Computed values

Crystal & Case & Method & Remark & Result \\
\hline
otherwise clean Si(001)-2×1 & reaction Cl* + H* → HCl(g) (recombinative desorption) at neighbouring atoms of two dimers in one row (Ge-Cl and Ge-H), 2.36 nm² cell & RPBE//r2SCAN+rVV10 & r2SCAN+rVV10 missed its lab check on barriers; a state with two lone dangling bonds may have a lower, spin-polarized form & reaction barrier 1.06 eV; reverse activation barrier measured from the adsorbed final state 0.03 eV; overall activation energy, largest rise from any state to a later one, with desorption included 1.06 eV \\
otherwise unpassivated Si(001)-(2×1) & reaction Ge2H5* → GeH2* + GeH3* (decomposition of an adsorbed fragment; the group's GeH3 moves to a surface Si atom that is bonded to its site, and its Ge atom bonds to a surface Si atom that is bonded to its site) at neighbouring atoms of two dimers in one row (Si-Ge2H5 and Si-H), 2.36 nm² cell & r2SCAN+rVV10 & this method missed its lab check on barriers; a state with two lone dangling bonds may have a lower, spin-polarized form & reaction barrier 0.52 eV; ΔE‡_rev 0.69 eV \\
bare W(110) & reaction [C5H7O2]* + MoF6 → F* + [C5H7O2]MoF5* at a full inhibitor layer of acetylacetone (enol) (bound by Hacac → C5H7O2* + ½ H2; 2.7 per nm²), 1.48 nm² cell & optB88-vdW//r2SCAN+rVV10 & not checked against measurements; from a constrained structure, not a true saddle; its electronic state is in doubt; the adsorbed precursor is ionized, so this holds only at about one per cell & E$_{a}$ from the adsorbed state 1.21 eV \\
NiCl$_{2}$(10$\bar{1}$4) slab & ligand transfer Cl* + Si(CH3)3(NMe2) → NMe2* + SiCl(CH3)3, which hands NMe2 to a top Ni atom (originally bonded to 5 Cl), 1.44 nm² cell & RPBE//r2SCAN+rVV10 & r2SCAN+rVV10 missed its lab check on barriers; its electronic state is in doubt & intrinsic activation energy (relative to the adsorbed reactant) 1.66 eV; energy of the TS referenced to the separated reactants 1.91 eV; reverse reaction barrier with the products still adsorbed 0.72 eV \\
β-Si$_{3}$N$_{4}$(0001) slab with 6.0 NH$_{2}$ and 6.0 NH surface sites per nm² & reaction N-SiH2I* + NH2 → N-SiHI* + NH3 (hydrogen abstraction by a radical; following N-H* + SiH2I2 → N-SiH2I* + HI; the grafted Si is bonded to one NH of the surface), 1.50 nm² cell & HSE06-D3(BJ)//r2SCAN+rVV10 & not checked against measurements & E$_{a}$ (from the adsorbed state) 0.09 eV; E(TS) − E(separated reactants) -0.15 eV; E(TS) − E(adsorbed products) 1.18 eV; overall activation energy (maximum energy increase from any state to any later state, including desorption) 0.32 eV \\
amorphous SiO$_{2}$ with an OH coverage of 4.1 nm⁻² & etch step (*O)3SiF + HCl(g) → (*O)2SiClF + *OH (HCl breaking the Si-O back bond), at a site where one Si atom starts bonded to F at 1.58, O at 1.60, O at 1.61, O at 1.63 Å, 1.45 nm² cell & RPBE//r2SCAN+rVV10 & r2SCAN+rVV10 missed its lab check on barriers; one patch of a glass that a learned potential made; one site of one small amorphous model; the reference surface relaxed to a lower form; the surface is metastable, as it has a lower form & intrinsic activation energy (relative to the adsorbed reactant) 1.41 eV; energy of the TS referenced to the separated reactants 1.41 eV; activation barrier in the reverse direction 2.04 eV \\
amorphous Al$_{2}$O$_{3}$ with 7.2 OH/nm² & reaction O-H* + Mo(PhEt)2 → O-Mo(PhEt)(PhEt·H)* (Mo(PhEt)2 = bis(ethylbenzene)molybdenum) at a full inhibitor layer of acetylacetone (enol) (bound by Hacac + OH* → C5H7O2* + H2O; 3.6 per nm²), less one molecule per cell,, 1.11 nm² cell & rev-vdW-DF2//r2SCAN+rVV10 & not checked against measurements; a lower path may exist; an unconfirmed saddle; crowded by its periodic images; one patch of a glass that a learned potential made; the slab has a lower form & E$_{a}$ from the adsorbed state 3.18 eV \\
bare Cu(111) & reaction SiMe2(NMe2)2 → SiMe2(NMe2)* + NMe2* (SiMe2(NMe2)2 = bis(dimethylamino)dimethylsilane), 0.88 nm² cell & rev-vdW-DF2//r2SCAN+rVV10 & r2SCAN+rVV10 missed its lab check on barriers; a lower path may exist; crowded by its periodic images & E$_{a}$ from the adsorbed state 1.39 eV; transition-state energy referenced to the reactants at infinite separation 0.62 eV \\